Computed values

compound; symmetry; case; functional; remark; result
InGaZnO4 (R3m) with Al on 11.1% of the Zn sites (1.4×10²¹ cm⁻³); -; crystal with Ga and Zn in separate layers, periodic array of neutral dopants, at the undoped r2SCAN lattice, no spin-orbit coupling; LAK on r²SCAN geometries; not checked against measurements; Fermi energy above the conduction band edge for jellium doping of the pure host to the same electron density 1.312 eV
wurtzite GaN; P63mc; interstitial Pt; r²SCAN with HSE06 band edges; "a lower state may be missing; spin-orbit coupling matters here, and is left out; less sure for a partly filled d or f shell; a charge may not be stable; an unsure finite-size correction; the host's gap may be too narrow"; "(+4/+2) transition level above the valence band 0.06 eV; (+4/+2) transition level below the conduction band 3.15 eV"
the gas-phase reaction SiH3(OAc) → SiH3 + OAc; -; -; a collision-limit estimate on ωB97M-V//PBE0-D3(BJ); not checked against measurements; "upper-limit estimate of log10(k∞ / s⁻¹) at T = 200 °C -34.6; upper-limit estimate of log10(k∞ / s⁻¹) at T = 300 °C -25.3; upper-limit estimate of log10(k∞ / s⁻¹) at T = 400 °C -18.8"
HF-adsorbed α-quartz SiO₂(0001) (3.5 molecules/nm², initially bare with Si–O–Si termination); -; reaction HF(g) → HF(surface, split or whole), lateral cell area of 1.44 nm²; HSE06//r²SCAN+rVV10; "not checked against measurements; a rebuilt layer, which a real surface needn't reach"; "ΔEr averaged over coverage from 0 to this value -1.11 eV; coverage-averaged reaction energy, 2.8 nm⁻² → this coverage -0.99 eV"